Simulation summary

| Crystal | System | Functional | Breaking C-H bond distance at the TS [Å] | abs(ν_imag) at the TS, rigid slab [cm⁻¹] | q_ads(TS), net Bader charge [e] | ZPVE correction to the forward barrier height [eV] |
|---|---|---|---|---|---|---|
| the reaction CHC* → C2* + H* on Ru(0001) precovered with 3.9 CN per nm² | 1.02 nm² cell | rev-vdW-DF2 | 1.61 | 947 | -0.78 | -0.16 |